First-principles data

We ran ωB97X-D3(BJ) on gaseous TeCl(NEt2)⁺ (doublet, cation of: chloro(diethylamido)tellurium) (remark: the ion is at best metastable) and found that its Te–Cl separation is 2.266 angstrom, its Te–N separation is 1.956 angstrom and its θ_Cl-Te-N is 98 deg.